compound	symmetry	functional	formation energy [eV per atom]
SeF	P1	r2SCAN+rVV10	-1.10
Ga13Ru2	P-1, triclinic	r²SCAN	-0.13
Ca2IrO4	Pbca	r²SCAN	-2.24
Ta4AlB10	P6/mmm	r²SCAN	-0.55
Bi2AsP	R3m, rhombohedral	r2SCAN+rVV10	0.07
Al3ReCe2	P63/mmc, hexagonal	r²SCAN	-0.43
HgNa2GeS4	I-4, tetragonal	r2SCAN+rVV10	-0.78
Pr3NiGa10	Pmmm	r²SCAN	-0.65
Sr2Zn7Ga	P-4m2	r²SCAN	-0.28
ZrTiRh2	Cmcm	r²SCAN	-0.87
CaSb3O4Br3	I4mm, tetragonal	r2SCAN+rVV10	-1.59
Ir5Ta4Zr	P4/mmm, tetragonal	r²SCAN	-0.67
C19H18OS	P-1	r2SCAN+rVV10	-0.07
Tl4As	P4/nbm	r2SCAN+rVV10	0.01
Mo4WNb	Cmmm, orthorhombic	r²SCAN	-0.07
CeLa2K3S6	C2/m, monoclinic	r2SCAN+rVV10	-2.18
In5Rh6La	Cmmm, orthorhombic	r²SCAN	-0.55
Sn3AlAg12	P4/mmm, tetragonal	r²SCAN	0.03
Au2SrGe2	I4/mmm, tetragonal	r²SCAN	-0.51
CaSeO3·6H2O	R3, rhombohedral	r2SCAN+rVV10	-1.28
In2NiY5	Pbam, orthorhombic	r²SCAN	-0.43
PuY5S6	C2/m, monoclinic	r²SCAN	-2.26
Rh2SrSb	R-3m, rhombohedral	r²SCAN	-0.60
AuNiSe2	P21/m, monoclinic	r²SCAN	-0.23